Crystal	Space group	Case	experiment	Functional	Calculated Eg [eV]
low quartz (SiO2)	-	+2% biaxial strain in the (0001) plane	unstrained SiO2 (quartz, P3121): band gap = 9.0 eV (approximate)	r2SCAN+D4	6.46
TiAlSi	Cmcm	on the lattice of TiGaSi	-	HSE06	0.00
InVSbF6	P3, #143	+2% biaxial strain in the (0001) plane	-	HSE12s	3.02
SnPb2MgSe4	C2/m, #12	at 3 GPa	-	HSE06	0.53
post-perovskite MgSiO3	-	+2% uniaxial strain along [010]	unstrained MgSiO3 (enstatite, Pbca): band gap = 8.8 eV (300 K, normal-incidence specular reflectance)	HSE06	6.81
NaH2N	P21/m	-	-	evGW0@r2SCAN	5.05
ZrS2	R-3m, #166	+1.5% biaxial strain in the (0001) plane	unstrained ZrS2 (phase not stated): band gap = 1.68 eV (single crystal, 298 K, indirect, E perpendicular to c, optical transmission)	GW (G0W0 from r2SCAN)	1.81
LuYLiF7	Amm2, #38	-	-	PBEsol	5.84
L-Mg2NF	-	at 5 GPa	-	LDA	2.43
GaInZn4O7	P6_3/mmc, #194	-	GaInZn4O7 (amorphous): optical gap = 2.85 eV (298 K, nominal target composition, film Zn content differs, Tauc plot)	r²SCAN	1.54
Cr2NbC2	R-3m, #166	+1.5% uniaxial strain along [1-100], other dimensions held	-	HISS	0.00
GaMn	Pm-3m, #221	-	-	WC	0.00
Zn3Cd2	P-3m1, #164	-	-	SOGGA	0.00
Al3Ir2Sc	P6/mmm, #191	-	-	HSE06	0.00
Sr5SSe4	I4/mmm, #139	at 1 GPa	-	DD-RSH-CAM	3.92
BaSrAg4Ge2Si2	Amm2	+4.5% biaxial strain in the (001) plane	-	HSE06	0.00
Y2CSe	R-3m, #166	-	-	HSE06	0.36
Al5GaP5As	Cm, #8	+2% biaxial strain in the (001) plane	-	HISS	2.41
SnThNa2S4	P2/m, #10	-	-	HISS+SOC	1.97
Ga2GeS	I-42d, #122	-	-	HISS	2.02
BiCuS2	R-3m, #166	-	BiCuS2 (Pnma): band gap = 1.65 eV	r2SCAN+D4	1.08
PtBr2	P2_1/c, #14	-	-	HSE06	2.65
WZr2	C2/m, #12	on the lattice of Ti2W	-	HSE06	0.00
V2Ti2CN3	Pm, #6	-	-	HISS	0.00